Within MACE-MPA-0 (machine-learned potential), trigonal TaMoCu3Ni3 in P3m1 ((2,2) superlattice) is found to have a Voigt–Reuss–Hill shear modulus of 61.19 GPa, a Young's modulus E in the Hill approximation of 164.6 GPa, a Hill-averaged Poisson ratio of 0.345, a longitudinal sound velocity v_l (polycrystalline) of 4.958 km s⁻¹, a polycrystalline transverse sound velocity of 2.412 km s⁻¹ and a Debye temperature from elastic constants of 345.8 K.
Within EAM (force field), orthorhombic Co4Pt2Cu3Ni3 in Pmc2_1 ((2,2) superlattice) is found to have a Voigt–Reuss–Hill shear modulus of 60.88 GPa, a Young's modulus E in the Hill approximation of 163.9 GPa, a Hill-averaged Poisson ratio of 0.346, a longitudinal sound velocity v_l (polycrystalline) of 4.658 km s⁻¹, a polycrystalline transverse sound velocity of 2.262 km s⁻¹ and a Debye temperature from elastic constants of 334.8 K.
tetragonal Sr2Ag2Pd2ZnGe3 in P-4m2 ((1,1) superlattice) was studied in PET-OMAD-S (machine-learned potential), where its Voigt–Reuss–Hill shear modulus equals 27.52 GPa, its Young's modulus E in the Hill approximation equals 74.12 GPa, its elastic stiffness c11 equals 127.0 GPa, its elastic stiffness c12 equals 36.30 GPa, its elastic stiffness c13 equals 72.14 GPa and its elastic stiffness c33 equals 115.0 GPa.
Within SevenNet-0 (machine-learned potential), MnVFeSi in F-43m (1 + 1 superlattice) (remark: not the ground state) is found to have a Voigt–Reuss–Hill shear modulus of 23.23 GPa, a Young's modulus E in the Hill approximation of 66.54 GPa, an elastic stiffness c11 of 168.4 GPa, an elastic stiffness c12 of 160.3 GPa, an elastic stiffness c44 of 59.48 GPa and a highest Γ-point phonon frequency of the simulation cell of 305.9 1/cm.
monoclinic ordered ScHf2As0.5P0.5 in C2/m ((2,2) superlattice) was studied in SevenNet-l3i5 (machine-learned potential), where its Voigt–Reuss–Hill shear modulus equals 37.62 GPa, its Young's modulus E in the Hill approximation equals 101.6 GPa, its Hill-averaged Poisson ratio equals 0.350, its longitudinal sound velocity v_l (polycrystalline) equals 4.182 km s⁻¹, its polycrystalline transverse sound velocity equals 2.007 km s⁻¹ and its Debye temperature from elastic constants equals 246.6 K.
Within SevenNet-l3i5 (machine-learned potential), CaCoRuSiGe in P4mm (1 + 1 superlattice) is found to have a Voigt–Reuss–Hill shear modulus of 38.58 GPa, a Young's modulus E in the Hill approximation of 102.0 GPa, a Hill-averaged Poisson ratio of 0.322, a longitudinal sound velocity v_l (polycrystalline) of 4.990 km s⁻¹, a polycrystalline transverse sound velocity of 2.557 km s⁻¹ and a Debye temperature from elastic constants of 332.1 K.
Cu3Ag3In2 in R-3m (1 + 1 superlattice) was studied in MACE-MPA-0 (machine-learned potential), where its Voigt–Reuss–Hill shear modulus equals 25.99 GPa, its Young's modulus E in the Hill approximation equals 70.96 GPa, its Hill-averaged Poisson ratio equals 0.365, its longitudinal sound velocity v_l (polycrystalline) equals 3.647 km s⁻¹, its polycrystalline transverse sound velocity equals 1.682 km s⁻¹ and its Debye temperature from elastic constants equals 220.2 K.
tetragonal CePt4 in I4/mmm was studied in SevenNet-l3i5 (machine-learned potential), where its Voigt–Reuss–Hill shear modulus equals 29.07 GPa, its Young's modulus E in the Hill approximation equals 82.46 GPa, its elastic stiffness c11 equals 211.2 GPa, its elastic stiffness c12 equals 161.2 GPa, its elastic stiffness c13 equals 141.2 GPa and its elastic stiffness c33 equals 208.7 GPa.
Within PET-OMat-S (machine-learned potential), orthorhombic ordered LaNiSnSi0.5Ge0.5 in Amm2 ((1,1) superlattice) is found to have a Voigt–Reuss–Hill shear modulus of 27.32 GPa, a Young's modulus E in the Hill approximation of 73.64 GPa, a highest Γ-point phonon frequency of the simulation cell of 280.1 1/cm, a Hill-averaged Poisson ratio of 0.348, a longitudinal sound velocity v_l (polycrystalline) of 4.052 km s⁻¹ and a polycrystalline transverse sound velocity of 1.957 km s⁻¹.
tetragonal Ti4CrMoCo2 in P4/mmm ((1,1) superlattice) was studied in MACE-MPA-0 (machine-learned potential), where its Voigt–Reuss–Hill shear modulus equals 51.77 GPa, its Young's modulus E in the Hill approximation equals 140.5 GPa, its elastic stiffness c11 equals 232.0 GPa, its elastic stiffness c12 equals 150.4 GPa, its elastic stiffness c13 equals 113.8 GPa and its elastic stiffness c33 equals 250.1 GPa.
Within MACE-MPA-0 (machine-learned potential), trigonal Ga2B2P3Sb in P3m1 is found to have a Voigt–Reuss–Hill shear modulus of 10.50 GPa, a Young's modulus E in the Hill approximation of 28.51 GPa, an elastic stiffness c11 of 106.9 GPa, an elastic stiffness c12 of 44.49 GPa, an elastic stiffness c13 of 5.52 GPa and an elastic stiffness c33 of 35.18 GPa.
Within SevenNet-0 (machine-learned potential), tetragonal ordered Ta0.5Nb0.5Mo4 in P4/m ((1,1) superlattice) is found to have a Voigt–Reuss–Hill shear modulus of 33.79 GPa, a Young's modulus E in the Hill approximation of 96.67 GPa, a Hill-averaged Poisson ratio of 0.431, a longitudinal sound velocity v_l (polycrystalline) of 5.124 km s⁻¹, a polycrystalline transverse sound velocity of 1.789 km s⁻¹ and a Debye temperature from elastic constants of 238.4 K.
Within SevenNet-l3i5 (machine-learned potential), trigonal Co4Al4GaGe in P-3m1 ((1,1) superlattice) is found to have a Voigt–Reuss–Hill shear modulus of 67.83 GPa, a Young's modulus E in the Hill approximation of 177.6 GPa, an elastic stiffness c11 of 237.5 GPa, an elastic stiffness c12 of 117.7 GPa, an elastic stiffness c13 of 101.1 GPa and an elastic stiffness c33 of 279.9 GPa.
Within PET-OMAD-S (machine-learned potential), monoclinic ordered YSi1.5Ge1.5 in C2/m ((2,2) superlattice) is found to have a Voigt–Reuss–Hill shear modulus of 58.48 GPa, a Young's modulus E in the Hill approximation of 143.0 GPa, a Hill-averaged Poisson ratio of 0.223, a longitudinal sound velocity v_l (polycrystalline) of 5.620 km s⁻¹, a polycrystalline transverse sound velocity of 3.356 km s⁻¹ and a Debye temperature from elastic constants of 413.1 K.
Within PET-OMat-S (machine-learned potential), tetragonal Ta2VRu in P4/mmm is found to have a Voigt–Reuss–Hill shear modulus of 92.00 GPa, a Young's modulus E in the Hill approximation of 242.6 GPa, an elastic stiffness c11 of 348.4 GPa, an elastic stiffness c12 of 166.7 GPa, an elastic stiffness c13 of 152.9 GPa and an elastic stiffness c33 of 359.4 GPa.
monoclinic Ni3Au in C2/m was studied in MACE-MPA-0 (machine-learned potential), where its Voigt–Reuss–Hill shear modulus equals 65.42 GPa, its Young's modulus E in the Hill approximation equals 173.5 GPa, its highest Γ-point phonon frequency of the simulation cell equals 237.8 1/cm, its Hill-averaged Poisson ratio equals 0.326, its longitudinal sound velocity v_l (polycrystalline) equals 4.570 km s⁻¹ and its polycrystalline transverse sound velocity equals 2.321 km s⁻¹.
Within EAM (force field), tetragonal Co3Pt in I4/mmm is found to have a Voigt–Reuss–Hill shear modulus of 54.17 GPa, a Young's modulus E in the Hill approximation of 148.8 GPa, an elastic stiffness c11 of 232.8 GPa, an elastic stiffness c12 of 174.9 GPa, an elastic stiffness c13 of 179.3 GPa and an elastic stiffness c33 of 226.0 GPa.
Within PET-OMat-S (machine-learned potential), monoclinic ordered CaMo0.5W0.5O4 in P2/c ((2,2) superlattice) is found to have a Voigt–Reuss–Hill shear modulus of 27.42 GPa, a Young's modulus E in the Hill approximation of 73.15 GPa, a Hill-averaged Poisson ratio of 0.334, a longitudinal sound velocity v_l (polycrystalline) of 4.691 km s⁻¹, a polycrystalline transverse sound velocity of 2.342 km s⁻¹ and a Debye temperature from elastic constants of 328.5 K.
Within MACE-MPA-0 (machine-learned potential), hexagonal LaYAu2O4 in P-6m2 ((2,2) superlattice) is found to have a Voigt–Reuss–Hill shear modulus of 27.89 GPa, a Young's modulus E in the Hill approximation of 76.87 GPa, a Hill-averaged Poisson ratio of 0.378, a longitudinal sound velocity v_l (polycrystalline) of 4.274 km s⁻¹, a polycrystalline transverse sound velocity of 1.893 km s⁻¹ and a Debye temperature from elastic constants of 241.4 K.
monoclinic Cs2AuCuTeSe in Cm ((1,1) superlattice) was studied in PET-OMat-S+D3(BJ) (machine-learned potential), where its Voigt–Reuss–Hill shear modulus equals 5.72 GPa, its Young's modulus E in the Hill approximation equals 15.24 GPa, its highest Γ-point phonon frequency of the simulation cell equals 284.1 1/cm, its Hill-averaged Poisson ratio equals 0.332, its longitudinal sound velocity v_l (polycrystalline) equals 2.107 km s⁻¹ and its polycrystalline transverse sound velocity equals 1.056 km s⁻¹.
Within MACE-MPA-0 (machine-learned potential), monoclinic TaNbCr3Co in P2/m ((1,1) superlattice) is found to have a Voigt–Reuss–Hill shear modulus of 75.96 GPa, a Young's modulus E in the Hill approximation of 202.0 GPa, a Hill-averaged Poisson ratio of 0.330, a longitudinal sound velocity v_l (polycrystalline) of 5.491 km s⁻¹, a polycrystalline transverse sound velocity of 2.768 km s⁻¹ and a Debye temperature from elastic constants of 386.7 K.
Within PET-OMat-S (machine-learned potential), tetragonal W8CoNi in P4/n ((2,2) superlattice) is found to have a Voigt–Reuss–Hill shear modulus of 83.08 GPa, a Young's modulus E in the Hill approximation of 225.2 GPa, a Hill-averaged Poisson ratio of 0.355, a longitudinal sound velocity v_l (polycrystalline) of 4.628 km s⁻¹, a polycrystalline transverse sound velocity of 2.192 km s⁻¹ and a Debye temperature from elastic constants of 296.1 K.
trigonal SnPbMg2Se2Te2 in P3m1 ((1,1) superlattice) was studied in PET-OMat-S (machine-learned potential), where its Voigt–Reuss–Hill shear modulus equals 8.44 GPa, its Young's modulus E in the Hill approximation equals 22.90 GPa, its highest Γ-point phonon frequency of the simulation cell equals 257.0 1/cm, its Hill-averaged Poisson ratio equals 0.357, its longitudinal sound velocity v_l (polycrystalline) equals 2.756 km s⁻¹ and its polycrystalline transverse sound velocity equals 1.300 km s⁻¹.
Within SevenNet-0 (machine-learned potential), Cr3Mo3Ge2 in R-3 (2 + 2 superlattice) is found to have a Voigt–Reuss–Hill shear modulus of 54.36 GPa, a Young's modulus E in the Hill approximation of 149.7 GPa, a Hill-averaged Poisson ratio of 0.377, a longitudinal sound velocity v_l (polycrystalline) of 5.569 km s⁻¹, a polycrystalline transverse sound velocity of 2.479 km s⁻¹ and a Debye temperature from elastic constants of 347.0 K.
tetragonal Y4AgAuMg2 in P4/nmm ((2,2) superlattice) was studied in PET-OMat-S (machine-learned potential), where its Voigt–Reuss–Hill shear modulus equals 22.73 GPa, its Young's modulus E in the Hill approximation equals 59.83 GPa, its Hill-averaged Poisson ratio equals 0.316, its longitudinal sound velocity v_l (polycrystalline) equals 3.807 km s⁻¹, its polycrystalline transverse sound velocity equals 1.975 km s⁻¹ and its Debye temperature from elastic constants equals 224.3 K.
Within PET-OMAD-S (machine-learned potential), tetragonal Y4CdPdAg2 in P4/mmm ((1,1) superlattice) is found to have a Voigt–Reuss–Hill shear modulus of 28.25 GPa, a Young's modulus E in the Hill approximation of 75.07 GPa, a Hill-averaged Poisson ratio of 0.329, a longitudinal sound velocity v_l (polycrystalline) of 3.926 km s⁻¹, a polycrystalline transverse sound velocity of 1.983 km s⁻¹ and a Debye temperature from elastic constants of 233.3 K.
Within PBEsol, tetragonal Ga2VPO8 in P-4 ((1,1) superlattice) is found to have a Voigt–Reuss–Hill shear modulus of 11.42 GPa, a Young's modulus E in the Hill approximation of 27.82 GPa, a median photon energy of the optical transitions of 7.824 eV, a Hill-averaged Poisson ratio of 0.218, a longitudinal sound velocity v_l (polycrystalline) of 3.327 km s⁻¹ and a polycrystalline transverse sound velocity of 1.997 km s⁻¹.
Within SevenNet-l3i5 (machine-learned potential), triclinic ordered HfTiTe1.5Se1.5 in P-1 ((2,2) superlattice) is found to have a Voigt–Reuss–Hill shear modulus of 22.20 GPa, a Young's modulus E in the Hill approximation of 56.70 GPa, a Hill-averaged Poisson ratio of 0.277, a longitudinal sound velocity v_l (polycrystalline) of 3.138 km s⁻¹, a polycrystalline transverse sound velocity of 1.742 km s⁻¹ and a Debye temperature from elastic constants of 199.3 K.
Within MACE-MPA-0 (machine-learned potential), orthorhombic Co4Pd in Immm is found to have a Voigt–Reuss–Hill shear modulus of 90.81 GPa, a Young's modulus E in the Hill approximation of 233.5 GPa, a highest Γ-point phonon frequency of the simulation cell of 228.7 1/cm, a Hill-averaged Poisson ratio of 0.286, a longitudinal sound velocity v_l (polycrystalline) of 5.648 km s⁻¹ and a polycrystalline transverse sound velocity of 3.094 km s⁻¹.
tetragonal MoCo3Pt4 in I4/mmm was studied in EAM (force field), where its Voigt–Reuss–Hill shear modulus equals 64.88 GPa, its Young's modulus E in the Hill approximation equals 178.2 GPa, its elastic stiffness c11 equals 286.1 GPa, its elastic stiffness c12 equals 207.5 GPa, its elastic stiffness c13 equals 213.5 GPa and its elastic stiffness c33 equals 270.8 GPa.
Within PET-OMAD-S (machine-learned potential), HfScRu in Pmma (2 + 2 superlattice) is found to have a Voigt–Reuss–Hill shear modulus of 54.68 GPa, a Young's modulus E in the Hill approximation of 140.1 GPa, a Hill-averaged Poisson ratio of 0.281, a longitudinal sound velocity v_l (polycrystalline) of 4.285 km s⁻¹, a polycrystalline transverse sound velocity of 2.365 km s⁻¹ and a Debye temperature from elastic constants of 297.3 K.
Within PET-MAD-S 1.6 (machine-learned potential), hexagonal La2AuZnSi2 in P-6m2 is found to have a Voigt–Reuss–Hill shear modulus of 39.56 GPa, a Young's modulus E in the Hill approximation of 101.0 GPa, an elastic stiffness c11 of 141.4 GPa, an elastic stiffness c12 of 55.10 GPa, an elastic stiffness c13 of 47.23 GPa and an elastic stiffness c33 of 105.0 GPa.